First-principles data

compound, space group, theory, energy above competing phases [meV/atom]
BiGa₄In₁₂P₁₅, "P4̄m2, tetragonal", r2SCAN meta-GGA, 28